Simulation summary

Crystal, Space group, System, Method, Calculated VBM–CBM gap [eV]
monoclinic SrTaF7 (010), P2_1/m, t_film = 3.6 Å, HSE12s, 8.68
monoclinic ordered CdGeP0.5As1.5, C2, -, rSCAN, 0.33
trigonal IrCu3Al6 (11-20), P3m1, t_film = 4.1 Å, r2SCAN meta-GGA, 0.00
monoclinic KGeF3, P2_1/m, -, r²SCAN+SOC, 4.52